When a Si dangling bond (backed by three O) with added CH3 (charge 0; 2.8 Å into the amorphous SiO2 from the interface; nearest its centre are C at 0.1 Å, H at 1.1 Å and H at 1.1 Å) in a stack of (001)Si/SiO2 structure is calculated with PBEsol on HSE06 geometries (remark: atoms' shifts narrowly missed their lab check; one small model of the interface), the initial-state Si 2p XPS shift produced by the defect at a single atomic site 1.7 Å from its center is -0.19 eV, the defect-induced O 1s BE shift without final-state effects (mean of 2 atoms 2.7 Å from the defect center) is -0.18 eV, the initial-state O 1s XPS shift produced by the defect at a single atomic site 2.8 Å from its center is -0.12 eV, the initial-state O 1s XPS shift produced by the defect at a single atomic site 3.2 Å from its center is 0.01 eV, the initial-state O 1s XPS shift produced by the defect at a single atomic site 3.4 Å from its center is 0.02 eV and the defect-induced O 1s BE shift without final-state effects (mean of 2 atoms 3.5 Å from the defect center) is 0.02 eV.
When a Zn atom (bonded to 4 O at 1.93 to 2.03 Å) in amorphous In-Zn mixed oxide with a molar In-to-Zn ratio of 1:2 (defect-free, melt-quenched sample 3) is calculated with LAK on r²SCAN geometries (remark: such values missed their lab check; a learned potential made the glass), the ⁶⁷Zn NQCC (C_Q) is 25.5 MHz.